| Crystal | Symmetry | Theory | Result |
|---|---|---|---|
| Y3NiSi3 | C2/m | r²SCAN | incompressibility 97 GPa |
| Bi8Al2CrSi9O36 | P1 | HSE06 | calculated VBM–CBM gap 1.47 eV |